r2SCAN+rVV10//rev-vdW-DF2 gives SiBrI2(ads) → SiBrI(ads) + I(ads) on C54-TiSi2(131) (Si/Ti termination, a < b < c) (remark: the same calculation in rev-vdW-DF2 missed its lab check) a forward barrier Ea,fwd, referenced to the adsorbed reactant of 0.05 eV. r²SCAN predicts that substitutional rhodium on the ruthenium site (Rh_Ru) in CsCl-type ruthenium monoaluminide (remark: not checked against measurements) has an Ω_rel of -0.2 Å³, a formation energy sensitivity to equibiaxial tensile strain in the (001) plane, ∂E_form/∂ε of 4 meV/% and a strain coefficient of the formation energy for uniaxial stress along [100], tension positive of 1 meV/%. rev-vdW-DF2 predicts that the Ru(CH2CHCHCH2)(CO)2/Ru(0001) adsorption system has a maximum C-O bond length within the adsorbate of 1.19 Å. r2SCAN+rVV10//rev-vdW-DF2 predicts that the reaction C6H6* → cyclo[CCHCHCHCHCH]* + H* on Al-terminated γ-TiAl(110) (remark: not checked against measurements; the slab's lower magnetic state isn't used) has a ΔE_rxn (species adsorbed separately) of 0.19 eV. HISS predicts that O_i defect in amorphous In-Ga oxide, cation ratio In:Ga = 1:1 (at a site where it rests at charge 0 as a peroxide ion, with O bonded to Ga at 1.97 Å, In at 2.23 Å, In at 2.53 Å, and O bonded to Ga at 1.85 Å, In at 2.34 Å) (remark: a learned potential made the glass; not checked against measurements, and a related check on crystals missed; a single hole may be bound too weakly; one site in one model) has an effective Hubbard correlation energy U of the defect of -2.02 eV. ωB97M-V/SMD//B3LYP-D4 predicts that the aqueous cleavage of the Si-N bond of SiF-NH at a corner of the cage Si4(NH)6, whose other corners bear H (a cluster model of silicon nitride) by H3PO4 (3 further explicit waters, etchant at 1 mol/L, associative path) (remark: this method missed its lab check) has a reactant-complex free energy at 25 °C, referenced to the free reactants of 2.5 kJ mol⁻¹, a relative Gibbs energy of TS1 (Si-O formation, 25 °C, separated reactants taken as zero) of 24.9 kJ mol⁻¹, a free-energy difference at 25 °C (first intermediate, an adduct, minus separated reactants) of -19.5 kJ mol⁻¹, a Gibbs free energy change from the separated reactants to the second intermediate, an adduct, at 25 °C of -25.5 kJ mol⁻¹ and a Gibbs energy ΔG of the post-reactive complex relative to the reactants at infinite separation (25 °C) of -126.4 kJ mol⁻¹. harmonic transition-state theory on RPBE//rev-vdW-DF2 gives Mo(CH2CHCH2)* → Mo* + CH2CHCH2* on the Mo(111) surface a log10 kf(200 °C) in s⁻¹ of 5.4, a log10 kf(300 °C) in s⁻¹ of 6.8, a log10 kf(400 °C) in s⁻¹ of 7.7 and a log10 of the backward rate constant in site⁻¹ s⁻¹ at 300 °C and unit coverages of 9.7. HSE06-D3//r2SCAN+rVV10 predicts that Ti(NMe2)4 adsorbed on Si(100)-(2×1), with one OH and one H on each dimer, and every OH on the same side of the row (0.85 intact molecules per nm²) (remark: not checked against measurements) has an Ead (negative values indicate attraction to the surface) of -0.97 eV. scalar-relativistic MP2 predicts that a pair of neutral Ni and Ba atoms in vacuum (lowest-lying state found, classical elastic scattering, repulsive part of the interaction, vs. relative kinetic energy) (remark: not checked against measurements; far from CCSD(T), as second order isn't enough) has a σMT(E = 100 eV) of 4.18 Å², a σMT(E = 300 eV) of 2.75 Å², a σMT(E = 1000 eV) of 1.57 Å² and a σMT(E = 3000 eV) of 0.832 Å². r2SCAN+rVV10 predicts that Si dangling bond with two N and one O back bonds near the Si(001)/Si4O5N2 interface (4.1 Å into the amorphous Si4O5N2 from interface 1, total charge 0, reaction: Si-H + HF → Si-F + H2) (remark: one path at one site in one model; an end point may not be fully relaxed; the products have a lower arrangement; not checked against measurements) has an energy of the final state with respect to the neutral passivated site alone and a free HF molecule of -1.38 eV. r2SCAN+rVV10 gives the etch reaction LaF3(s) + 2 H2(g) → LaH2F(g) + 2 HF(g) of bulk LaF3 (P-3c1) a total reaction energy per atom removed of 9.64 eV. rev-vdW-DF2 gives CH3C(CH2)CH3 adsorbed on θ-CuAl2(001) with Al termination (remark: this method missed its lab check on binding energies) a harmonic Gibbs free energy of adsorption at 10 Pa and 200 °C of 0.33 eV, a harmonic Gibbs free energy of adsorption at 10 Pa and 300 °C of 0.60 eV and a harmonic Gibbs free energy of adsorption at 10 Pa and 400 °C of 0.87 eV. rev-vdW-DF2 predicts that the CCHCHCH(C)O/Ir(211) adsorption system has a closest C(ads)–Ir(surf) contact of 1.98 Å, a closest O(ads)–Ir(surf) contact of 1.97 Å, a longest C–C bond in the adsorbed species of 1.55 Å, a maximum C-H bond length within the adsorbate of 1.11 Å and a d(C–O) in the adsorbate of 1.43 Å. ωB97X-D3(BJ) predicts that gaseous SiFI3⁺ (doublet, cation of: fluorotriiodosilane) has a zero point energy (ZPE) of 0.171 eV, an ω_min (harmonic) of 66 1/cm and an ω_max (harmonic) of 972 1/cm. RPBE predicts that the exchange of a solute V atom with a neighboring W vacancy in wolfram (Im-3m, No. 229) (migration path of 2.74 Å, initial-to-final site vector (0.5, 0.5, 0.5) in crystal coordinates) (remark: not checked against measurements) has an energy barrier Eb of 1.40 eV. ωB97M-V//ωB97X-D3(BJ) predicts that the gas-phase dissociation ZnHI⁺ → ZnI + H⁺ (remark: not checked against measurements) has a dissociation energy at 0 K of 7.23 eV.